Computed values

| Compound | Space group | System | Functional | Remark | Result |
|---|---|---|---|---|---|
| ErBi2O4Cl | P4/mmm | antisite Cl on the O sublattice | r2SCAN with HSE06 band edges | 4f levels left out | donor level (+/0) above Ev 2.44 eV; donor level (+/0) below Ec 0.01 eV |
| monoclinic ZrO2 | P21/c | N substitutional on O, on the 4e position, fractional coordinates 0.43, 0.17, 0.66 | r2SCAN with HSE06 band edges | further charges may be stable | acceptor level (0/-) above Ev 2.04 eV; acceptor level (0/-) below Ec 3.17 eV |
| Mg2Ge3O8 | C2/m | Ge vacancy defect, Wyck. 2a, frac. coords. 0 0 0 | r2SCAN with HSE06 band edges | - | transition level (3-/4-) above Ev 3.87 eV; transition level (3-/4-) below Ec 1.45 eV |
| NZP-type SrZr4(PO4)6 | - | Zr self-interstitial | DD-RSH-CAM | further charges may be stable | donor level (+/0) above Ev 7.71 eV; donor level (+/0) below Ec 1.33 eV |